CdSrH₂O₂F₂ in Pm, #6 (in the CaCdH₂O₂F₂ lattice) was studied in DFT-PBEsol, where its lowest optical phonon at the zone centre (negative if imaginary) equals 46.02 cm⁻¹, its mean electronic relative permittivity equals 2.829 and its long-wavelength refractive index (mean over directions) equals 1.682.
NiPtCo₂Mo₂ in P4/mmm, #123 (in the Fe₂Co₂PtNi lattice) was studied in PET-OMat-S (machine-learned potential), where its lowest optical phonon at the zone centre (negative if imaginary) equals 61.73 cm⁻¹.
Within PET-MAD-S 1.6+D3(BJ) (machine-learned potential), SiAsS in P-1 (+2.4% uniaxial strain along [100]) is found to have a lowest optical phonon at the zone centre (negative if imaginary) of 100.6 cm⁻¹.
Al2Te5 in Cmc21 (+2% biaxial strain in the (001) plane) was studied in PET-OMAD-S+D3(BJ) (machine-learned potential), where its lowest optical phonon at the zone centre (negative if imaginary) equals 26.71 cm⁻¹.
ordered Cd₀.₂₅Mg₀.₇₅S₀.₅Te₀.₅ in Pm, #6 was studied in DFT-HSE06, where its lowest optical phonon at the zone centre (negative if imaginary) equals 43.90 cm⁻¹.
Mg2ZrCu in P4/mmm was studied in DFT-PBEsol, where its lowest optical phonon at the zone centre (negative if imaginary) equals 111.3 cm⁻¹, its resistivity from phonons at 300 K (in the basal plane) equals 19.77 μΩ cm, its resistivity from phonons at 300 K (along c) equals 42.21 μΩ cm, its electron-phonon coupling constant λ equals 0.670 and its electrons' mean free path at 300 K equals 5.031 nm.
Within DFT-r2SCAN, Ca₂AsSb₂ in Immm, #71 is found to have a lowest optical phonon at the zone centre (negative if imaginary) of 73.60 cm⁻¹.
Within DFT-r2SCAN, Gd₃As₂Bi in P3̄m1, #164 is found to have a lowest optical phonon at the zone centre (negative if imaginary) of 71.96 cm⁻¹.
Within DFT-PBEsol, ThCr2Si2-type Co₂SrSi₂ (-1% (001) biaxial strain) is found to have a lowest optical phonon at the zone centre (negative if imaginary) of 163.9 cm⁻¹.
Within DFT-r2SCAN, GaFe₅ in Cmmm, #65 (-0.8% (001) biaxial strain) is found to have a lowest optical phonon at the zone centre (negative if imaginary) of 114.2 cm⁻¹.
ordered KCaSb₀.₅As₀.₅ in P4mm, #99 was studied in MACE-MPA-0+D3(BJ) (machine-learned potential), where its lowest optical phonon at the zone centre (negative if imaginary) equals 67.37 cm⁻¹.
Within DFT-r2SCAN, NiAgSn in I4/mmm is found to have a lowest optical phonon at the zone centre (negative if imaginary) of 72.35 cm⁻¹.